At the r2SCAN meta-GGA level, cesium tetraperoxotantalate(V) (I-42m) shows a static relative permittivity of 8.0. According to r2SCAN+rVV10, NbPb4Se2 (P3m1) (wavelength: 633, thickness: 10) has a CIE 1976 a,b chroma of 1, a fraction of incident solar radiation absorbed by a flat surface of 33 %, a T_vis (daylight, 10 nm thick film) of 21 %, a spectral width of the hyperbolic region of 0.34 eV and a 633 nm reflectivity contrast between light polarizations of 5 points. According to r2SCAN+rVV10, AlSiS3 (C2/m) has a V/N of 19.3 Å3/atom. At the HSE06 hybrid DFT level, LiBiTe2 (Cm) shows a calculated direct band gap of 0.97 eV.